Calculated properties

[RPBE//r²SCAN+rVV10] (2×1) Si(100) with H on every dimer atom, one each, etch step (*Si)2(*SiH)SiH + HBr(g) → (*Si)2(*SiH)SiBr + H2(g) (HBr replacing H), 1.18 nm² cell (remark: not checked against measurements): E_ads of the reactant prior to reaction (more negative = stronger binding) = 0.14 eV, reaction energy from the separated reactants to the separated products = -0.70 eV, energy change from the separated reactants to the products as adsorbed, desorption not included = -0.68 eV, desorption energy of the volatile product = -0.03 eV
[rev-vdW-DF2//r²SCAN+rVV10] α-cristobalite SiO2(101) with 4.9 single silanols per nm², reaction O-Hf(OMe)3* + H2O → O-Hf(OH)(OMe)2* + MeOH (co-reactant's ligand exchange; following O-H* + Hf(OMe)4 → O-Hf(OMe)3* + MeOH; the grafted Hf is bonded to one O and one OH of the surface), 1.63 nm² cell (remark: not checked against measurements): adsorption energy before reaction, E(adsorbed) − E(separated) = -0.82 eV, reaction energy from separated reactants to separated products = 0.03 eV, E_rxn with the gaseous product still adsorbed, relative to the separated reactants = -0.69 eV, desorption energy of the gas-phase product = 0.72 eV